{"compound": "BN cluster model B(NH2)2–NHB(NH2)2 undergoing B–N bond cleavage by acid hydrolysis with H3O⁺ (aq)", "system": "3 extra explicit H2O, [etchant] = 1 M, associative pathway", "method": "PBE0-D3(BJ)/SMD//B3LYP-D4", "remark": "this method missed its lab check", "free energy of the pre-reaction complex with respect to the isolated reactants at 25 °C [kJ mol⁻¹]": -13.6, "Gibbs free energy of the first transition state (B-O bond formation) relative to the separated reactants at 25 °C [kJ mol⁻¹]": 20.6, "ΔG(INT1, adduct) at 25 °C relative to separated reactants [kJ mol⁻¹]": 4.7, "Gibbs free energy of the second transition state (H transfer) relative to the separated reactants at 25 °C [kJ mol⁻¹]": 4.3, "relative free energy at 25 °C of the adduct formed as the second intermediate, with the sum of the isolated reactants set to zero [kJ mol⁻¹]": -31.8, "G_rel of the 3rd TS (H transfer, T = 25 °C, zero at separated reactants) [kJ mol⁻¹]": -32.1}
{"compound": "Mo(acac)3* -> Mo(CH3C(O)CC(CH3)O)(acac)2* + H* on Mo(110), CH3 precoverage 4.6 per nm²", "system": "1.75 nm² cell, acac: acetylacetonate", "method": "optB88-vdW//rev-vdW-DF2", "remark": "the same calculation in rev-vdW-DF2 missed its lab check on clean surfaces' barriers; any barrier to entering the layer is left out", "transition-state energy relative to the gas-phase reactant [eV]": -2.84}
{"compound": "Ir(EtCp)(chd) adsorbed on Ir(211) precovered with 7.7 NH per nm²", "system": "1.82 nm² cell, chd: 1,3-cyclohexadiene", "method": "r2SCAN+rVV10//rev-vdW-DF2", "remark": "the same calculation in rev-vdW-DF2 missed its lab check on clean surfaces; an adsorbate's ring lies on the surface, and has nearly left its metal", "adsorption energy (negative values indicate binding) [eV]": -2.68}
{"compound": "F-43m AlP with [S_P] = 1.5×10²¹ cm⁻³ (6.25% of P sites)", "system": "periodic dopants in charge state q = 0, undoped lattice parameters from r2SCAN, w/o SOC", "method": "TASK on r2SCAN geometries", "remark": "the same calculation in HSE06 missed its lab check", "theoretical Δ(EC − EV) on doping for the host-like band edges [eV]": -0.007}